Simulation summary

When a (101) slab of YNiGa (Pnma, orthorhombic) (no spin) is calculated with r²SCAN, the work function φ is 2.99 eV.
We ran r2SCAN+U+rVV10 on the (20-1) surface of Hf4VO8 (C2/m) and found that its work function φ is 3.72 eV.
We ran GGA-PBEsol on a (201) slab of Ni₅B₂ (C2/c, monoclinic) (no spin) and found that its work function φ is 5.11 eV.
When a (112̄3) slab of Hf₂CuAl₃ (R3̄m, rhombohedral) is calculated with r²SCAN, the work function φ is 4.11 eV.
When a (210) slab of Ti₆AuSb (Pm3̄, cubic) is calculated with r²SCAN, the work function φ is 3.81 eV.
When the (30-31) surface of Lu3In (P63/mmc) is calculated with r²SCAN, the work function φ is 3.56 eV.
We ran r²SCAN on a (001) slab of La₅N₄F (Immm, orthorhombic) and found that its work function φ is 2.10 eV.
We ran r²SCAN on a (110) slab of Co₃Ir (Pm3̄m, cubic) and found that its work function φ is 4.61 eV.
When a (150) slab of YPd (Cmcm, orthorhombic) is calculated with r²SCAN, the work function φ is 3.14 eV.
We ran r2SCAN+D4 on a (101) slab of TiTe₃ (P2₁/m, monoclinic) and found that its work function φ is 4.59 eV.
When a (101) slab of Zr₅Ga₃ (I4/mcm, tetragonal) is calculated with r²SCAN, the work function φ is 3.70 eV.
We ran r²SCAN on a (121) slab of MgNiIr (Imma, orthorhombic) and found that its work function φ is 4.39 eV.
When a (110) slab of Ni₂HfGa (Fm3̄m, cubic) (no spin) is calculated with r²SCAN, the work function φ is 4.12 eV.
We ran r²SCAN on a (110) slab of perovskite-type LuRh₃B and found that its work function φ is 4.15 eV.
We ran r²SCAN on a (112) slab of SrCu₂Ge₂ (I4/mmm, tetragonal) and found that its work function φ is 3.95 eV.
We ran r²SCAN on a (101̄) slab of V₆SiC₃ (P2₁/m, monoclinic) and found that its work function φ is 4.32 eV.